Calculated properties

Calculations on the Ca_Sn defect in tetragonal rutile tin dioxide (charge -1, spin 1/2, about Cs symmetry, nucleus: O with 2 Sn at 2.12 to 2.14 Å and 1 Ca at 2.37 Å, with the most spin) with DD-PBE0 on HSE06 geometries yield a ¹⁷O A_iso of -48.9 MHz, an anisotropic part b of the ¹⁷O hyperfine interaction (A∥ = a_iso + 2b) of -131 MHz, a ¹⁷O quadrupolar coupling constant CQ of -14.3 MHz and a net spin within the atom's Voronoi cell of 0.897 electrons.

Calculations on a surface O atom (bonded to 3 Zr, and to Zr of the adsorbate; 0.9 Å below the adsorbate-free surface's top heavy atom) beside the adsorbed product of the step O-H* + O-Zr(C5H5)(NMe2)2* → (O)2Zr(C5H5)(NMe2)* + HNMe2 (earlier: ZrCp(NMe2)3 binds at O-H and loses NMe2 as HNMe2) on hydroxylated m-ZrO2(-111) slab with 4.5 bridge-bonded OH per nm² of surface (adsorbate coverage of 0.75 per nm²) with PBEsol ΔSCF on r2SCAN+rVV10 geometries (remark: its lab check passed, but had no case like this; the product may have lower forms) yield an O 1s binding energy (referenced to the vacuum level of the adsorbate-free surface, calibrated to one measured line) of 534.54 eV and an EB(O 1s) − EB(substrate O 1s) of -0.29 eV.

Calculations on a Ga atom (bonded to 4 O; 3.60 Å from the defect) at an O vacancy with one H 4.8 Å away (charge -1; as H on metal; the missing O was bonded to 1 In and 2 Zn; the metals nearest to the vacant site are In at 1.4 Å, Zn at 2.0 Å, Zn at 2.5 Å, Zn at 3.1 Å and Zn at 3.3 Å) in amorphous oxide with a metal composition of In:Ga:Zn = 1:1:2 with r2SCAN meta-GGA (remark: such values missed their lab check; a learned potential made the glass; metals trap two of the electrons, and in HSE06 such forms are almost never as stable as charge +1) yield a NQCC C_Q for Ga-71 of 27.0 MHz and an EFG asymmetry parameter η of 0.35.

With HSE06 hybrid DFT, we obtain for La on Hf's site in HfO2 [Pca21] (charge 0, spin 1/2, about C1 symmetry, nucleus: Hf with 7 O at 2.03 to 2.27 Å, 4.01 Å from the atom with the most spin) (remark: a lower, rearranged state exists; the electron may be partly the host's own; the isotropic part lacks core polarization) a smallest-magnitude principal value of the ¹⁷⁷Hf hyperfine tensor of 8.02 MHz, a ¹⁷⁷Hf principal hyperfine coupling constant (middle by magnitude) of 8.23 MHz and a largest-magnitude principal value of the ¹⁷⁷Hf hyperfine tensor of 23.0 MHz.

With B2GP-PLYP-D3(BJ)//ωB97X-D3(BJ), we obtain for the gas-phase dissociative ionization e⁻ + SbMe2(tBu) → SbMe2⁺ + tBu + 2 e⁻ (remark: not checked against measurements) a 0 K thermochemical threshold energy of 9.63 eV.

With r2SCAN meta-GGA, we obtain for C at a vacancy trap on the Ta sublattice of tantalum diboride [P6/mmm] (C coordinated to 3 B, host B in off-lattice positions) (remark: the real crystal is probably full of vacancies, unlike this ideal one) an energy quantum of the softest of the three localised carbon vibrations with the host held fixed of 66 meV, a second-lowest of the three local vibrational mode energies of C (host atoms fixed) of 72 meV and a highest vibrational mode energy ħω of C (host atoms fixed) of 135 meV.

Calculations on one Cl2 molecule in amorphous Si36O75H6 cell representing SiO2 with one OH per six silicon atoms with rev-vdW-DF2 on r2SCAN+rVV10 geometries (remark: not checked against measurements; the glass is a bond-switching model; in some cells a lower path may be missing, or counted from a lower form of the glass) yield a 5-cell median of the bottleneck energy on the easiest permeation path through the glass, relative to the permeant in vacuum of 1.35 eV and an activation energy for diffusion, from the most stable site to the top of the easiest path through the glass (median of 5 cells) of 1.90 eV.

Calculations on interstitial O in amorphous Ga-Zn-O with an Ga/Zn atomic ratio of 2/1 (site-averaged) with r2SCAN meta-GGA (remark: a learned potential made the glass; not checked against measurements, and a related check on crystals missed) yield a (0/2−) transition level above the valence band of 0.45 eV.

With HSE06-D3(BJ)//r2SCAN+rVV10, we obtain for the reaction H* + H* → H2(g) (recombinative desorption) at two neighbouring top atoms (In-H and In-H) on H/InN(0001) (H coverage of 3/4 monolayer, surface supercell of 1.30 nm²) (remark: not checked against measurements) a ΔE_rxn (separated products) of 0.94 eV.

Calculations on a C atom (in C5H5; bonded to H and 2 C; one of 3 alike) of reacted MgCp2 (turned into C10H10ClMg (with Cl from the slab, on Cl and Si)) on Cl-terminated Si0.5Ge0.5(100)-(2×1) (one Cl per dimer atom) (adsorbate coverage of 0.82 per nm²) with r2SCAN ΔSCF on r2SCAN+rVV10 geometries (remark: not checked against measurements; one random arrangement of the alloy; other products may be lower) yield a ΔEIS(C 1s) vs. C bonded to H, 2 C and Mg in gaseous MgCp2 of 1.67 eV.

With r2SCAN+rVV10, we obtain for the band of the C-C stretch of CH bonded to two C and Hf (the lower in wavenumber of 2 such; 2 modes per cell) at the reacting site after the step O-Hf(C5H5)2Cl* + H2O → O-Hf(C5H5)2(OH)* + HCl (earlier: HfCp2Cl2 binds at O-H and loses Cl as HCl) on (101)-oriented alpha-cristobalite SiO2 with 4.9 Q3 Si-OH surface sites per nm² (lateral cell size 1.6 nm²) (remark: not checked against measurements; the product may have lower forms) an IR band intensity per simulation cell (electric field along the surface normal) of 4.1 km/mol.

Calculations on the gas-phase reaction Ga(C2H5)F2 + HF → GaF3 + C2H6 with transition-state theory with Eckart tunneling on CCSD(T)//ωB97X-D3(BJ) (remark: the same calculation in ωB97M-V missed its lab check on rates; its basis overbinds saddles with such heavy atoms, so the barrier is probably too low) yield a decadic logarithm of the reaction rate constant in cm³ per molecule per second at 100 °C in the high-pressure limit of -20.8, a decadic logarithm of the reaction rate constant in cm³ per molecule per second at 200 °C in the high-pressure limit of -19.2, a decadic logarithm of the reaction rate constant in cm³ per molecule per second at 300 °C in the high-pressure limit of -18.2 and a decadic logarithm of the reaction rate constant in cm³ per molecule per second at 400 °C in the high-pressure limit of -17.4.